First-principles data

Compound; System; Functional; Remark; Harmonic vibrational frequency (intensity-weighted average) [1/cm]
α-cristobalite SiO2(101) with 4.9 single silanols per nm²; "band of the antisymmetric C-H stretch of CH3 bonded to N (the higher in wavenumber of 2 such; 5 modes per cell) at the reacting site before the step O-Mo(NMe2)3* → O-MoH(NMe2)2* + MeN=CH2 (earlier: Mo(NMe2)4 binds at O-H and loses NMe2 as HNMe2), 1.6 nm² cell"; rev-vdW-DF2; such values missed their lab check in r2SCAN+rVV10; 3022